Calculated properties

compound, case, functional, remark, result
amorphous Al77Ti23 oxide, -, r2SCAN with HSE06's shift, a learned potential made the glass, calculated optical band gap (Tauc) 4.420 eV; refractive index at 633 nm 1.870
amorphous Ti61Zn39 oxide, -, r2SCAN with HSE06's shift, a learned potential made the glass, calculated optical band gap (Tauc) 4.098 eV; refractive index at 633 nm 2.289
"non-crystalline Ga–Mg–Zn–In–O (28 at.% Ga, 8.1 at.% Mg, 4.2 at.% Zn, 2.1 at.% In and 57.5 at.% O)", -, r²SCAN, a learned potential made the glass, DC dielectric constant 11.884
amorphous In70Sn30 oxide, -, r2SCAN+rVV10, a learned potential made the glass; this method failed its lab check; its conductivities tend to be low, 100 K thermal conductivity by the Allen-Feldman (AF) method 0.419 W m⁻¹ K⁻¹; 150 K thermal conductivity by the Allen-Feldman (AF) method 0.551 W m⁻¹ K⁻¹; 200 K thermal conductivity by the Allen-Feldman (AF) method 0.643 W m⁻¹ K⁻¹; 250 K thermal conductivity by the Allen-Feldman (AF) method 0.705 W m⁻¹ K⁻¹; 400 K thermal conductivity by the Allen-Feldman (AF) method 0.801 W m⁻¹ K⁻¹; 500 K thermal conductivity by the Allen-Feldman (AF) method 0.829 W m⁻¹ K⁻¹
amorphous Fe58B26Ta16, -, r²SCAN, a learned potential made the glass, harmonic phonon specific heat at 500 K 0.363 kJ/(kg K); harmonic phonon specific heat at 600 K 0.371 kJ/(kg K)
"non-crystalline Si–Al–O–N (24.4 at.% Si, 14.4 at.% Al, 42.8 at.% O and 18.4 at.% N)", -, r²SCAN, a learned potential made the glass, DC dielectric constant 6.707
"non-crystalline Ta–La–Al–O (19.4 at.% Ta, 7.7 at.% La, 5.2 at.% Al and 67.7 at.% O)", -, r2SCAN+rVV10, a learned potential made the glass, Cahill-Pohl lower limit to the thermal conductivity at 300 K 0.80 W m⁻¹ K⁻¹; Cahill-Pohl lower limit to the thermal conductivity at high T 0.87 W m⁻¹ K⁻¹; P-wave velocity VP 4.41 km s⁻¹; shear wave speed 2.27 km s⁻¹
amorphous Sb24In18Se58, -, r²SCAN, a learned potential made the glass, DC dielectric constant 26.925
amorphous Zr64Si36 oxide, -, r2SCAN+rVV10, a learned potential made the glass, site-averaged O Born charge -2.23 e; site-averaged Si Born charge 3.59 e; site-averaged Zr Born charge 4.94 e
"non-crystalline Sn–Zn–O (27.8 at.% Sn, 8.3 at.% Zn and 63.9 at.% O)", -, r2SCAN+rVV10, a learned potential made the glass, specific mass 6.41 g/cm³
"non-crystalline Hf–Zr–Al–O (17 at.% Hf, 10 at.% Zr, 7.6 at.% Al and 65.4 at.% O)", -, r2SCAN+rVV10, a learned potential made the glass; this method failed its lab check; its conductivities tend to be low, 100 K thermal conductivity by the Allen-Feldman (AF) method 0.396 W m⁻¹ K⁻¹; 150 K thermal conductivity by the Allen-Feldman (AF) method 0.570 W m⁻¹ K⁻¹; 200 K thermal conductivity by the Allen-Feldman (AF) method 0.704 W m⁻¹ K⁻¹; 250 K thermal conductivity by the Allen-Feldman (AF) method 0.803 W m⁻¹ K⁻¹; 400 K thermal conductivity by the Allen-Feldman (AF) method 0.966 W m⁻¹ K⁻¹; 500 K thermal conductivity by the Allen-Feldman (AF) method 1.02 W m⁻¹ K⁻¹
non-crystalline Al₂O₃, "titanium atom occupying an aluminum site, averaged over sites", HSE, this method failed its lab check; a learned potential made the glass, trap level Et − Ev (1+/0) 3.31 eV; trap depth Ec − Et (1+/0) 2.15 eV; trap level Et − Ev (0/1-) 5.25 eV; trap depth Ec − Et (0/1-) 0.21 eV